| Compound | Space group | System | Functional | DOS within ~0.4 eV of EF [states/eV per atom] |
|---|---|---|---|---|
| Ca2ScPt4Al3 | P-4m2 | neutral Sc-on-Al antisite (8-fold site), 30-atom cell | r2SCAN-L | 0.538 |